First-principles data

| compound | symmetry | system | theory | remark | surface energy [J/m²] |
|---|---|---|---|---|---|
| S2Sc2Se(100) surface | #119 | 5.7 Å slab | PBE | doubtful: it includes the strain energy of another functional's geometry | 0.49 |
| fluorite-type PtSn2 | Fm-3m | (111) surface, 14.9 Å film | WC | - | 0.73 |
| Ga2InN3(100) surface | #36 | 14.9 Å slab | PBE+D3(BJ) | doubtful: it includes the strain energy of another functional's geometry | 1.95 |
| monoclinic hafnium oxide(001) surface | - | 10.5 Å slab | PW91 | doubtful: it includes the strain energy of another functional's geometry | 1.46 |
| NiPdSi2(110) surface | #25 | 9.1 Å slab | PBEsol | - | 1.01 |
| Al2CoPt(110) surface | #123 | 6.4 Å slab | LDA | doubtful: it includes the strain energy of another functional's geometry | 1.95 |
| ordered W0.5Mo0.5(010) surface | #67 | 8.9 Å slab | LDA | doubtful: it includes the strain energy of another functional's geometry | 3.42 |
| CdMnTe2(11-20) surface | #164 | 4.1 Å slab | PET-OMat-S (machine-learned potential) | - | 0.04 |